Q: What does PET-OMat-S (machine-learned potential) give for the (110) surface of CoPt2Ni in Pmm2 (8.6 Å film)?
A: The surface energy σ is 1.7 J/m2.

Task: estimate the PBEsol result for the (100) surface of tetragonal MoNb7 in I4/mmm, #139 (4.6 Å thick).
Answer: surface energy σ 2.5 J/m2

Q: What does PET-OMat-S (machine-learned potential) give for the (010) surface of orthorhombic MgTe in Pmmn, #59 (14.0 Å thick)?
A: The surface energy σ is 0.2 J/m2.

Q: What does HSE06 give for the (100) surface of orthorhombic CuNi3 in Imm2, #44 (4.9 Å thick) (remark: doubtful: it includes the strain energy of another functional's geometry)?
A: The surface energy σ is 1.5 J/m2.